DFT results

Task: estimate the LAK + Landauer transport result for the Σ11 (332)[1-10] symmetric tilt grain boundary in rock-salt TaC (remark: the same calculation in r2SCAN missed its lab check on pure metals' clean boundaries; a lower structure may exist).
Answer: AR 1.96 fΩ m², mean reflection coefficient for electrons 69.0 % and Landauer conductance per unit area 0.3526 ×10¹⁵ S/m²

Task: estimate the r2SCAN ΔSCF result for a Zn atom (neighbours O at 1.84, 1.87 and 1.98 Å; nearest metal Zn at 2.87 Å; 2.41 Å from the defect) at an O vacancy (charge +2; the missing O was bonded to 2 In, 1 Ga and 1 Zn; nearest metals In at 2.1 Å, Zn at 2.4 Å, Ga at 2.4 Å, In at 2.7 Å and In at 3.5 Å) in amorphous 2:1:1 indium-gallium-zinc oxide (remark: not checked against measurements; a learned potential made the glass; the structure isn't a minimum in HSE06; without the cell's charged background, about 0.2 eV higher per unit of positive charge).
Answer: zinc 2p core-level binding energy minus its mean value in the film without defects 0.56 eV

Q: What does CCSD(T)//PBE0-D3(BJ) give for the gas-phase reaction Ti(C5Me5)(OMe)3 → Ti(OMe)3 + C5Me5 (remark: not checked against measurements)?
A: The ΔH$_{diss}$(298 K) of the bond is 313.6 kJ/mol.

Task: estimate the PBEsol on r2SCAN+rVV10 geometries result for tetragonal (P4mm) BaTiO$_{3}$(001) sandwiched between RuO$_{2}$-terminated SrRuO$_{3}$(001) electrodes under short-circuit conditions (single-domain BaO-terminated slab at -3% biaxial misfit strain, 17 cation layers thick, cubic perovskite SrRuO$_{3}$ constrained to the slab's in-plane lattice, abrupt contacts) (remark: the same calculation in HSE06 missed its lab check; sensitive to the k-mesh; sensitive to spin; carriers spilled into the film in r2SCAN+rVV10, so barriers and fields reflect a pinned band edge, not the interface).
Answer: φ$_{Bn}$ at the interface where P points from the electrode into the film 0.96 eV, electron Schottky barrier height with polarization pointing toward the interface -0.28 eV, p-type Schottky barrier with polarisation pointing away from the interface 0.90 eV and E$_{F}$ − E$_{V}$ at the interface that the polarisation points towards 2.15 eV

Task: estimate the harmonic transition-state theory on r2SCAN+rVV10//rev-vdW-DF2 result for H* + BCl* → B* + HCl* on Rh(111) (remark: the same calculation in rev-vdW-DF2 missed its lab check on barriers; the slab's lower magnetic state isn't used).
Answer: 200 °C forward rate constant per site at unit coverages, log10(k/s⁻¹) -9.9, 300 °C forward rate constant per site at unit coverages, log10(k/s⁻¹) -5.8, 400 °C forward rate constant per site at unit coverages, log10(k/s⁻¹) -3.0 and base-10 logarithm of the per-site reverse rate constant in s⁻¹ at 300 °C and unit coverages 8.4

Q: What does transition-state theory on r2SCAN+rVV10 give for the reaction Zr(NMe2)4 → Zr(NMe2)3* + NMe2* (Zr(NMe2)4 = tetrakis(dimethylamido)zirconium) at a full inhibitor layer of acetylacetone (enol) (bound by Hacac → C5H7O2* + ½ H2; 2.7 per nm²) on clean (110) surface of tungsten (supercell area 1.48 nm², p$_{gas}$ = 10 Pa) (remark: not checked against measurements; from a constrained structure, not a true saddle; the inhibitors move aside, over an unknown barrier; the product can fall back, so it assumes a further step that takes 1 s; with estimated vibrations)?
A: The log10 of the site-normalized net reaction rate in s⁻¹ at 150 °C, with competing channels neglected is -32.0, the log10 of the site-normalized net reaction rate in s⁻¹ at 250 °C, with competing channels neglected is -29.8 and the log10 of the site-normalized net reaction rate in s⁻¹ at 350 °C, with competing channels neglected is -28.3.

Q: What does LDA on rescaled PBEsol geometries give for the B step edge (close-packed, triangular microfacet) on the (111) face of NiSi$_{2}$ (fluorite structure, unreconstructed, terrace ending in a whole Si-Ni-Si layer, one layer high, from the vicinal (553) surface with terraces 14.3 Å wide, second lowest-energy edge termination in PBEsol at midway chemical potentials, whose least coordinated atom is Ni with 4 neighbours, with 1 fewer Si atom per period than the crystal and its terraces would have) (remark: rough, as it depends on the slab's thickness; such dipoles came out smaller than the few measured ones)?
A: The step dipole moment per repeat unit (positive when it reduces the work function) is -0.223 D.

Q: What does r2SCAN with half a core hole give for the mean spectrum of 8 random O atoms in amorphous In-Ga-Zn oxide (In:Ga:Zn = 1:3:6) (defect-free, quenched sample 2, 1 eV broadening, energy scale calibrated to ZnO's measured peak) (remark: not checked against measurements; a learned potential made the glass)?
A: The peak photoabsorption cross section in the single-peaked O K-edge spectrum is 1.08 Mb.

Q: What does HSE06 on r2SCAN geometries give for an O atom (bonded to 3 In and 1 Zn; 3.05 Å from the defect) at an O vacancy holding one H (charge -1; as H on metal; the missing O was bonded to 2 In and 1 Zn; nearest metals In at 1.8 Å, In at 1.8 Å, Zn at 2.0 Å, Ga at 3.0 Å and Ga at 3.4 Å) in a-InGaZnO$_{4}$ (cooling rate 3 K/ps) (remark: such values missed their lab check; a learned potential made the glass; metals trap two of the electrons, and in HSE06 such forms are almost never as stable as charge +1)?
A: The ¹⁷O QCC (C_Q) is -2.15 MHz.

Task: estimate the r2SCAN on r2SCAN+rVV10 geometries result for a C atom (bonded to H and 2 C, and to Ir of the surface; one of 4 alike) of intact adsorbed aniline on O-covered Ir(111) (0.25 ML, fcc sites, 2×2) (surface coverage 0.98 nm⁻²) (remark: a bond of the surface opens).
Answer: net Bader charge of the carbon atom in the ground state -0.01 e, Bader charge on core-ionised C, counting the hole's positive charge -1.10 e, ΔN$_{Bader}$ of the adsorbate (core-hole state minus ground state, overestimates charge transfer) 0.86 and initial-state ΔBE(C 1s) range across like atoms (max − min) 0.56 eV

Q: What does r2SCAN+rVV10//rev-vdW-DF2 give for H$_{2}$(ads) + F(ads) → HF(ads) + H(ads) on Si-terminated Mo$_{3}$Si(110) (remark: not checked against measurements)?
A: The reaction energy with each species adsorbed separately is 1.24 eV.

Task: estimate the RPBE//PBE0-D3(BJ) result for the gas-phase reaction MoO2Br → MoOBr + O (remark: not checked against measurements).
Answer: molar reaction enthalpy at 298 K 637.9 kJ/mol